DFT results

At the optPBE-vdW level, S$_\text{Se}$ (4-fold site) in GaCo$_4$Se$_8$ (I-4m2) (site fraction 1/16) shows a DOS near E$_F$ (about ±0.4 eV) of 0.598 states/eV per atom.
According to OFR2, a neutral Ti vacancy (15-fold site) in Ti7Nb3Ga3Sb3 (P-62m) (32-atom cell) has a DOS near E$_F$ (about ±0.4 eV) of 0.803 states/eV per atom.
At the WC level, Pb$_5$SSe$_2$Te$_2$ (Immm) (remark: doubtful) shows an effective mass of electrons of 0.15 mₑ.
At the LDA level, Cu$_3$CaSiGe$_3$O$_{12}$ (R-3) shows a magnetic moment of 0.15 μ_B/atom.
At the MS-B86bl level, V$_\text{Sb}$ (q = 0) in Sc$_3$C$_2$Sb (P6$_3$/mmc) (36 atoms per supercell, pure elements as reference) (remark: doubtful: it includes the strain energy of another functional's geometry) shows an E$_{form}$ of 1.30 eV.
At the HSE06 level, FeY$_2$C$_4$ (Ibam) shows a DOS near E$_F$ (about ±0.4 eV) of 0.076 states/eV per atom.
At the r2SCAN+SOC level, a neutral Ta vacancy (8-fold site) in Ta8Ir (I4/mmm) (27-atom cell) shows a DOS near E$_F$ (about ±0.4 eV) of 0.897 states/eV per atom.
According to HSE12+SOC, a (110) film of ZrAuGa (about 13 Å thick, with In for the outermost Ga) (remark: doubtful: this k-mesh is coarse for a metal) has an E$_{vac}$ − E$_F$ of 4.09 eV.